First-principles data

1T-ZrSe2 in P-3m1
functional: PET-OMat-S (machine-learned potential)
remark: doubtful: it includes the strain energy of another functional's geometry
E_f: -1.35 eV atom⁻¹

trigonal In6P3As2Sb in P3m1, No. 156, under biaxial strain of -0.5% in the (0001) plane
functional: DFT (PBEsol)
lattice parameter a: 4.258 angstrom
unit-cell edge length c: 21.11 angstrom
crystallographic density D_x: 5.278 g/cm3
average nearest-neighbour interatomic distance: 2.583 angstrom
smallest first-neighbour distance of phosphorus: 2.532 angstrom
maximum distance from P to its first-shell neighbors: 2.584 angstrom

rhombohedral La2ScAlO6 in R-3, No. 148, ε_[1-100] = +0.5%, uniaxial
functional: PET-OMat-S (machine-learned potential)
E_strained − E_unstrained: 0.232 meV per atom
longitudinal stress in uniaxial tension (+) or compression (−): 1.172 GPa

L1₁-ordered PtCu
functional: PET-OMat-S (machine-learned potential)
E_f: -0.17 eV atom⁻¹

h-BN in P63/mmc
functional: DFT (LDA)
conduction-band effective mass: 0.51 m₀

Al2SeS, two-dimensional crystal, under an in-plane biaxial strain of +2%
functional: DFT (PBEsol)
conduction-band effective mass: 0.48 m₀

SnSi5C6 in P3m1, +1.2% biaxial strain in the (0001) plane
functional: MACE-MPA-0 (machine-learned potential)
E_strained − E_unstrained: 4.600 meV per atom
mean in-plane stress σ_∥ (positive = tensile): 5.312 GPa

MgZnGe2O6 in R3
functional: HSE03
calculated minimum direct energy gap: 4.385 eV